DFT results

Within r2SCAN+SOC, the Ni-Cu-Ag compound NiCu3Ag2 (space group P-3m1, No. 164) (+2% uniaxial strain along [0001]) is found to have a density of states within about 0.2 eV of the Fermi level of 0.450 states/eV per atom, an energy relative to the unstrained cell of 2.944 meV/atom and a uniaxial stress, positive in tension of 3.194 GPa.

Within r²SCAN, K2MgGeS4 (space group I-42m) is found to have an energy of formation of -1.25 eV per atom.

Within DD-RSH-CAM, rubidium cadmium yttrium bromide (RbCdYBr6) (space group P312, No. 149) is found to have a theoretical smallest direct gap of 6.455 eV.

Within PBEsol+D3(BJ), Ba2Ag2SeTeF2 (space group P4mm) is found to have a volume of 21.6 Å³ per atom.

lithium copper aluminum oxide (LiCuAl2O4) (space group R-3m, No. 166) (2 + 2 superlattice) was studied in rSCAN (remark: doubtful: it includes the strain energy of another functional's geometry), where its energy of formation equals -2.58 eV per atom.

delta-Sb2Te (-0.75% biaxial strain in the (10-10) plane) was studied in r2SCAN+D4, where its density of states within about 0.2 eV of the Fermi level equals 0.076 states/eV per atom.

Sc4SbS4 (space group I4/m, No. 87) was studied in PBEsol (remark: without LO-TO splitting), where its top optical phonon equals 323 cm⁻¹.

W2AlNi (space group Pmm2) (on the lattice of W2IrNi) was studied in r2SCAN+rVV10, where its density of states within about 0.2 eV of the Fermi level equals 0.837 states/eV per atom and its mean Fermi velocity equals 2.748 10⁵ m/s.

Within evGW@r2SCAN, Ruddlesden-Popper Ba2ZrO4 (space group I4/mmm) is found to have a theoretical smallest direct gap of 5.520 eV.

Within r²SCAN, calcium lanthanum oxide (Ca2LaO3) (space group P-3m1, No. 164) is found to have a volume of 14.9 Å³ per atom.

Within r²SCAN, ordered Sr0.25Ca0.75O (space group Pm-3m, No. 221) is found to have a theoretical band gap of 3.90 eV.

Within HSEsol, SrLa2Hg3 (space group P4/mmm) is found to have a theoretical band gap of 0.00 eV.